DFT results

We ran LAK on r2SCAN geometries on an O atom (bonded to 3 In and 1 Ga; 2.98 Å from the defect) at interstitial H (charge -1; as H on metal; nearest metals Zn at 1.6 Å, In at 2.1 Å, Zn at 2.8 Å, In at 3.0 Å and Ga at 3.3 Å) in InGaZnO4 with an amorphous structure (remark: such values missed their lab check; a learned potential made the glass; usually not the lowest form at this charge) and found that its electric quadrupole coupling constant C_Q of the O-17 nucleus is 3.38 MHz.
We ran r2SCAN with semicore states on an O atom (bonded to 1 In and 3 Zn at 1.93 to 2.17 Å) in a-InZnO (In:Zn = 1:3) (defect-free, quenched sample 2) (remark: such values missed their lab check; a learned potential made the glass; the sign means little, as η is near 1) and found that its electric quadrupole coupling constant C_Q of the O-17 nucleus is -3.22 MHz.
When an O atom (bonded to 3 Zn; 3.03 Å from the defect) at interstitial H (charge -1; as H on metal; nearest metals Zn at 1.7 Å, Zn at 1.8 Å, Ga at 2.2 Å, Zn at 2.9 Å and Zn at 3.1 Å) in a-In–Ga–Zn–O with cation ratio In:Ga:Zn = 1:1:2 is calculated with HSE06 on r2SCAN geometries (remark: such values missed their lab check; a learned potential made the glass; usually not the lowest form at this charge; includes a lasting rearrangement of the glass), the electric quadrupole coupling constant C_Q of the O-17 nucleus is 4.86 MHz.